First-principles data

| formula | space group | case | theory | remark | result |
|---|---|---|---|---|---|
| Al | Fm-3m | Os on Al's site at the coherent twin boundary on (111) | r²SCAN (VASP) | not checked against measurements; the reference site may not be converged | segregation energy (on the site nearest the fault plane, negative if bound) -0.004 eV; segregation energy (on the lowest site near the fault, negative if bound) -0.016 eV |
| polar orthorhombic ZrO2 (space group 29) with cation-site Al at 6.25% and compensating O vacancies on 1.56% of the O sublattice | - | (001) film at -3% biaxial strain, one quasi-random Zr30Al2O63 cell | r²SCAN+rVV10 | - | volume per cation site 32.22 Å³; mean polar displacement of the anions from their fluorite sites 0.254 Å; mean in-plane stress (positive if tensile) -13.9 GPa |
| second intermediate in the aqueous cleavage of the Si-Si bond of Si(OH)3-SiH3 (a cluster model of silicon) by HF | - | 4 further explicit waters, etchant at 1 mol/L, associative path; at this point: with the bond broken and a new group on the center | B3LYP-D4/C-PCM | - | Si-Si distance (bond to the leaving group) 4.134 Å; Si-F distance (new bond) 1.612 Å; angle between the new bond and the bond to the leaving group 150 degrees |
| equilibrium in water between reactants [Cu(H2O)4]⁺ + C3H3NS and products [Cu(C3H3NS)(H2O)3]⁺ + H2O | - | ligand, in any protonation state: thiazole | ωB97M-V/SMD//B3LYP-D4 with no outer waters | this method missed its lab check; the method's mean absolute error on like measurements is 8.1 log units | log10 of the binding constant at 25 °C 2.8; standard Gibbs energy of reaction at 25 °C -15.8 kJ/mol |
| aqueous-phase [Ga(C4H5O6)(H2O)5]2+ | - | octahedral, singlet, ligand bound by 1 carboxyl O, protonated at alcohol O ×2 and carboxyl O; ligand, in any protonation state: L-tartrate | ωB97M-V/SMD//B3LYP-D4 with no outer waters | - | Wiberg bond order from Ga to the ligand's carboxyl O 0.47; lowest Wiberg bond order from Ga to water 0.39; highest Wiberg bond order from Ga to water 0.41 |
| cubic C | Fd-3m | substitutional Nb dopant, charge -1, 2 unpaired electrons, no free-carrier scattering, 1e20 defects/cm³ | HSE06 (partly with r²SCAN force constants) + T-matrix and Boltzmann transport | the same calculation in r2SCAN missed its lab check on dopants that give free carriers; leaves out scattering by the defect's spin or reorientation; from a small supercell, whose images affect the defect strongly | mean phonon-defect scattering rate from the force-constant change alone (4 THz) 0.86 ns⁻¹; mean phonon-defect scattering rate from the force-constant change alone (6 THz) 5.6 ns⁻¹; mean phonon-defect scattering rate from the force-constant change alone (8 THz) 35 ns⁻¹; mean phonon-defect scattering rate from the force-constant change alone (12 THz) 200 ns⁻¹; mean phonon-defect scattering rate from the force-constant change alone (16 THz) 160 ns⁻¹; mean phonon-defect scattering rate from the force-constant change alone (24 THz) 130 ns⁻¹ |
| Σ19 (32-50)[0001] symmetric tilt grain boundary in hcp Zr | - | - | PBEsol | not checked against measurements; a lower structure may exist; the work of separation may be too high; may not be converged; may depend on the cell's size | work of separation 3.35 J/m² |
| Al(CH3)F2* → AlF2* + CH3* on Al-terminated Al3Ti(110) | - | - | harmonic transition-state theory on RPBE//rev-vdW-DF2 | - | log10 of the forward rate constant in s⁻¹ (200 °C) 7.2; log10 of the forward rate constant in s⁻¹ (300 °C) 8.1; log10 of the forward rate constant in s⁻¹ (400 °C) 8.8; log10 of the backward rate constant in s⁻¹ (300 °C, per site at unit coverages) 11.5; log10 of the reaction probability per collision from the gas (300 °C) 0.0 |
| gaseous W(CO)3 | - | name: tricarbonyltungsten | r²SCAN-D4//ωB97X-D3(BJ) | not checked against measurements | vertical ionization energy 8.20 eV; adiabatic ionization energy 8.20 eV; vertical electron affinity 1.83 eV; adiabatic electron affinity 1.90 eV; anion vertical detachment energy 1.94 eV |
| a-InGaZnO4 (cooling rate 3 K/ps) | - | O atom (neighbours Ga at 1.81 Å (which has 4 O), Ga at 1.84 Å (4 O), Zn at 1.92 Å (4 O)), defect-free, quenched sample 4, 1 eV broadening, energy scale calibrated to ZnO's measured peak | LAK with a full core hole on r²SCAN geometries | not checked against measurements; a learned potential made the glass | peak cross-section of the O K-edge absorption (1st of 3 peaks) 1.11 Mb; peak cross-section of the O K-edge absorption (2nd of 3 peaks) 0.79 Mb; peak cross-section of the O K-edge absorption (3rd of 3 peaks) 0.42 Mb |
| Cu2O(100) with 5.6 bridging OH per nm² (a model of copper's native oxide), carrying the product of RuCp2 → C10H9Ru* + H* (by C-H scission, and then H2O leaves to the gas, taking the surface's OH with it) | - | H2 adsorbed, 1.43 nm² cell | r²SCAN+rVV10 | the precursor's own reaction is doubtful | shortest distance from the molecule's H to the surface's Cu 2.93 Å; net Bader charge of the adsorbed molecule 0.00 e |
| α-cristobalite SiO2(101) surface with 4.9 single silanols/nm² | - | etch step (*O)3ZrF + HF(g) → (*O)2ZrF2···*OH (HF adding across the Zr-O back bond; Zr in place of the reacting Si atom), 1.63 nm² cell | r²SCAN+rVV10 | - | highest occupied level of the slab (before the step, relative to vacuum) -8.23 eV; lowest unoccupied level of the slab (before the step, relative to vacuum) -1.77 eV; change in the cell's outward dipole (at the transition state, from the surface before the step) -0.13 e Å |
| rock-salt MgO | - | P on the O site, charge +2, spin 1/2, about C2 symmetry, nucleus: O with 1 P at 1.74 Å and 4 Mg at 2.07 to 2.26 Å, 1.74 Å from the atom with the most spin | HSE06 | this charge is never the stable one | principal ¹⁷O hyperfine value (smallest in size) 4.64 MHz; principal ¹⁷O hyperfine value (middle in size) 5.69 MHz; principal ¹⁷O hyperfine value (largest in size) -17.9 MHz; core-polarization part of the isotropic ¹⁷O hyperfine coupling 5.35 MHz |
| adsorbate-free Cu(111) | - | C atom (bonded to 2 O and C) of intact adsorbed EtCOOH, coverage 1.14 per nm² | r²SCAN on r²SCAN+rVV10 geometries | - | Bader charge of C (ground state) 1.58 e; Bader charge of C (with the core hole, counting its charge) 0.35 e; adsorbate's gain of Bader electrons with the core hole (which overstates the charge transfer) 0.92 |
| c-Si | - | complex formed by a substitutional B dopant and a substitutional Al dopant, in its lowest form at each charge | r²SCAN | - | lowest principal value of the elastic dipole (positive if it expands the crystal) (charge 0) -15.2 eV; middle principal value of the elastic dipole (positive if it expands the crystal) (charge 0) -2.9 eV; highest principal value of the elastic dipole (positive if it expands the crystal) (charge 0) -2.9 eV |
| hexagonal Co | P63/mmc | migration of the O interstitial, ferromagnetic, in the fastest direction, nearly isotropic, under 1 bar of O2, as if the solution stayed dilute and no compound formed | r²SCAN + harmonic transition-state theory on rescaled RPBE geometries and vibrations | the same calculation in RPBE missed its lab check on diffusivities; this functional tends to overestimate metals' moments; beyond the dilute limit, so only a formal value | log10 of the permeability in atoms/(m s) (100 °C) 9.7 |
| the reaction cyclo[C(CHCH2)CHCHCHCHCH]* → cyclo[C(CHCH)CHCHCHCHCH]* + H* on Ru(10-11) | - | - | harmonic transition-state theory on rev-vdW-DF2 | this method missed its lab check on barriers | log10 of the forward rate constant in s⁻¹ (200 °C) 9.8; log10 of the forward rate constant in s⁻¹ (300 °C) 10.4; log10 of the forward rate constant in s⁻¹ (400 °C) 10.8; log10 of the backward rate constant in s⁻¹ (300 °C, per site at unit coverages) 7.5; log10 of the reaction probability per collision from the gas (300 °C) 0.0 |
| cubic Ta | Im-3m | W diffusion via vacancies, on Ta's site, paired with a vacancy of Ta | r²SCAN | - | Bader charge of W (at the transition state) -0.77 e; magnetic moment of W (at the transition state) 0.0 μB; relaxation volume (at the transition state) -9.2 Å³; shortest W-Ta distance (at the transition state) 2.75 Å |
| CHCHCHCH/MoSi2(10-11) (hexagonal phase, Si termination) | - | - | rev-vdW-DF2 | this method missed its lab check | formation energy (against CH4(g) and H2(g)) 3.78 eV |
| clean h-La2O3(0001) surface | - | surface O atom (bonded to 6 La; 1.9 Å below the adsorbate-free surface's top heavy atom) beside the adsorbed product of the step Hf(NMe2)4 → Hf(NMe2)3* + NMe2*, coverage 0.83 per nm² | r²SCAN ΔSCF on r²SCAN+rVV10 geometries | its lab check passed, but had no case like this; the product may have lower forms; a little less sure, as it converged slowly | core-level O 1s binding energy (from the vacuum level of the adsorbate-free surface, calibrated to one measured line) 532.95 eV |
| [Pb(C3H4N2)(OH)(H2O)2]⁺ dissolved in water | - | seesaw, singlet, ligand bound by 1 ring N, protonated at ring N; ligand, in any protonation state: imidazole | ωB97M-V/SMD//B3LYP-D4 with 12 explicit outer waters | - | total intrinsic atomic orbital charge on the outer waters 0.09 e |
| amorphous In-Zn oxide (In:Zn = 1:3) | - | O atom (bonded to 4 Zn; 3.17 Å from the defect) at an O vacancy (charge +2; the missing O was bonded to 1 In and 3 Zn; nearest metals In at 2.1 Å, Zn at 2.3 Å, Zn at 2.7 Å, Zn at 3.1 Å and Zn at 3.2 Å) | HSE06 on r²SCAN geometries | such values missed their lab check; a learned potential made the glass; the sign means little, as η is near 1 | quadrupole coupling C_Q of ¹⁷O -2.45 MHz |
| gaseous MoCp(NO) | - | name: (cyclopentadienyl)(nitrosyl)molybdenum | ωB97M-V without VV10//ωB97X-D3(BJ) | a ground state's spin is unsure; spin-contaminated | dipole moment 4.39 D |
| hydroxylated m-HfO2(-111) slab with 2.3 singly coordinated and 2.3 bridge-bonded OH groups per nm² of surface | - | surface Hf atom (bonded to 6 O, and to O of the adsorbate; 1.6 Å below the adsorbate-free surface's top heavy atom) beside intact adsorbed O3, coverage 0.76 per nm² | r²SCAN+rVV10 | - | shortest bond length Hf-O 2.03 Å; longest bond length Hf-O 2.21 Å; bond length Hf-O (to the adsorbate) 2.32 Å |